We ran PBEsol + spin-orbit coupling on LaTe3 (Cmcm) and found that its plasma frequency along the a axis is 6.7 eV, its plasma energy ħω_p in the b direction is 0.41 eV and its plasma energy along the c axis is 6.6 eV.
When La2Pd6Zn (No. 164) is calculated with r²SCAN, the unscreened plasma energy ħω_pl is 3.8 eV, the rms Fermi velocity is 0.64 ×10⁶ m/s, the logarithmic average phonon frequency ω_log is 11 meV, the root-mean-square phonon energy ħω_2 weighted by electron–phonon coupling is 13 meV, the λ⟨ω²⟩ is 28 meV² and the median phonon energy weighted by α²F(ω)/ω is 11 meV.
When PrB2C2 (No. 127) is calculated with r²SCAN, the unscreened plasma energy ħω_pl is 5.1 eV, the rms Fermi velocity is 0.78 ×10⁶ m/s, the logarithmic average phonon frequency ω_log is 37 meV, the root-mean-square phonon energy ħω_2 weighted by electron–phonon coupling is 56 meV, the λ⟨ω²⟩ is 1300 meV² and the median phonon energy weighted by α²F(ω)/ω is 36 meV.
When ScNi4As2 (No. 136) is calculated with r²SCAN, the plasma frequency along the a axis is 2.4 eV and the plasma energy along the c axis is 3.8 eV.
When D023 ZrAl3 (No. 139) is calculated with r²SCAN, the unscreened plasma energy ħω_pl is 4.5 eV, the rms Fermi velocity is 0.74 ×10⁶ m/s, the N_↑(EF) + N_↓(EF) is 0.24 per eV per atom, the electron–phonon coupling constant λ is 0.18, the λtr is 0.20 and the phonon energy at which the cumulative transport electron-phonon coupling reaches half its total is 27 meV.
We ran r²SCAN on Ti4GeC3 MAX phase and found that its plasma frequency along the a axis is 3.9 eV and its plasma energy along the c axis is 3.7 eV.
When La3Sn7 (No. 65) is calculated with r²SCAN, the plasma frequency along the a axis is 4.0 eV, the plasma energy ħω_p in the b direction is 2.8 eV and the plasma energy along the c axis is 3.5 eV.
When TiAl3 (No. 139) is calculated with r²SCAN, the unscreened plasma energy ħω_pl is 3.4 eV, the rms Fermi velocity is 0.48 ×10⁶ m/s, the logarithmic average phonon frequency ω_log is 30 meV, the root-mean-square phonon energy ħω_2 weighted by electron–phonon coupling is 33 meV, the λ⟨ω²⟩ is 160 meV² and the median phonon energy weighted by α²F(ω)/ω is 32 meV.
We ran r²SCAN on PaPt3 (No. 194) and found that its unscreened plasma energy ħω_pl is 3.4 eV, its rms Fermi velocity is 0.42 ×10⁶ m/s, its logarithmic average phonon frequency ω_log is 9.8 meV, its root-mean-square phonon energy ħω_2 weighted by electron–phonon coupling is 11 meV, its λ⟨ω²⟩ is 35 meV² and its median phonon energy weighted by α²F(ω)/ω is 9.5 meV.
We ran PBEsol + spin-orbit coupling on Bi2InTe4 (R-3m) and found that its unscreened plasma energy ħω_pl is 3.6 eV, its rms Fermi velocity is 0.47 ×10⁶ m/s, its N_↑(EF) + N_↓(EF) is 0.74 per eV per atom, its electron–phonon coupling constant λ is 1.25, its λtr is 1.28 and its phonon energy at which the cumulative transport electron-phonon coupling reaches half its total is 8.8 meV.
When YAuAl3 (No. 107) is calculated with PBEsol + spin-orbit coupling, the unscreened plasma energy ħω_pl is 4.0 eV, the rms Fermi velocity is 0.71 ×10⁶ m/s, the N_↑(EF) + N_↓(EF) is 0.23 per eV per atom, the electron–phonon coupling constant λ is 0.24, the λtr is 0.25 and the phonon energy at which the cumulative transport electron-phonon coupling reaches half its total is 12 meV.
When YHf2N3 (No. 164) is calculated with PBEsol + spin-orbit coupling, the unscreened plasma energy ħω_pl is 6.8 eV, the rms Fermi velocity is 0.93 ×10⁶ m/s, the logarithmic average phonon frequency ω_log is 31 meV, the root-mean-square phonon energy ħω_2 weighted by electron–phonon coupling is 42 meV, the λ⟨ω²⟩ is 940 meV² and the median phonon energy weighted by α²F(ω)/ω is 26 meV.